Computed values

- low-density non-crystalline InGaZnO4 (mass density 5.24 g/cm³), In atom (bonded to 5 O at 2.02 to 2.35 Å), defect-free, quenched sample 5: LAK on r²SCAN geometries (remark: such values missed their lab check, which had only other elements; a learned potential made the glass) ¹¹⁵In quadrupole coupling C_Q (eQV_zz/h) 229 MHz